First-principles data

Au (R-3m, No. 166) by r2SCAN => D_calc 18.63 g cm⁻³, avg. NN distance rNN 2.890 Å, lattice constant a 2.890 Å, lattice constant c 21.85 Å, avg. NN distance at the Au site (12 neighbors) 2.918 Å [expt.: Au (native gold, Fm-3m): density = 19.3 g/cm³]
HgCu2SiSeTe3 (P1, No. 1) by PBEsol => D_calc 6.436 g cm⁻³, avg. NN distance rNN 2.477 Å, lattice constant a 7.206 Å, unit cell dimension b 7.240 Å, lattice constant c 8.515 Å, average distance from the Cu site to its first coordination shell 2.729 Å
Re5Fe3 (Cmmm) by PBEsol => D_calc 17.68 g cm⁻³, avg. NN distance rNN 2.565 Å, lattice constant a 7.392 Å, unit cell dimension b 7.507 Å, lattice constant c 3.720 Å, avg. NN distance at the Re site (12 neighbors) 2.641 Å
Sc3VN4 (P2/c) by r2SCAN => D_calc 4.667 g cm⁻³, avg. NN distance rNN 2.160 Å, lattice constant a 5.422 Å, unit cell dimension b 6.223 Å, lattice constant c 5.432 Å, β (conventional cell) 110.1 °
Cu3CdO4 (Pm-3n, No. 223) by r2SCAN => D_calc 7.138 g cm⁻³, avg. NN distance rNN 2.017 Å, lattice constant a 5.548 Å, avg. NN distance at the Cd site (8 neighbors) 2.402 Å
CoMoV3Ti3 (Fmm2, No. 42) by r2SCAN => D_calc 6.534 g cm⁻³, avg. NN distance rNN 2.412 Å, lattice constant a 9.546 Å, unit cell dimension b 9.782 Å, lattice constant c 9.826 Å
CuAg3Co3Pt (P-4m2, No. 115) by PBEsol => D_calc 11.67 g cm⁻³, avg. NN distance rNN 2.583 Å, lattice constant a 3.844 Å, lattice constant c 7.309 Å, avg. NN distance at the Pt site (12 neighbors) 2.749 Å
Mg4RbAs3 (P4/mmm, No. 123) by HSE06 => D_calc 3.213 g cm⁻³, avg. NN distance rNN 2.791 Å, lattice constant a 4.457 Å, lattice constant c 10.60 Å, average distance from the As site to its first coordination shell 2.702 Å
AuAsTe (C2/c) by HSE06 => D_calc 8.249 g cm⁻³, avg. NN distance rNN 2.559 Å, lattice constant a 11.42 Å, unit cell dimension b 4.741 Å, lattice constant c 12.17 Å, β (conventional cell) 102.5 °
CuRuP (F-43m, No. 216) by r2SCAN => D_calc 8.073 g cm⁻³, avg. NN distance rNN 2.355 Å, lattice constant a 5.439 Å, avg. NN distance at the Cu site (4 neighbors) 2.355 Å
Sn3HfS4Se4 (Pm, No. 6) by r2SCAN+rVV10 => D_calc 5.472 g cm⁻³, avg. NN distance rNN 2.604 Å, lattice constant a 6.501 Å, unit cell dimension b 3.727 Å, lattice constant c 12.26 Å, β (conventional cell) 90.42 °
ScMg2O4 (I4/mmm, No. 139) by r2SCAN => D_calc 3.045 g cm⁻³, avg. NN distance rNN 1.928 Å, lattice constant a 3.997 Å, lattice constant c 10.76 Å, avg. NN distance at the Sc site (6 neighbors) 2.022 Å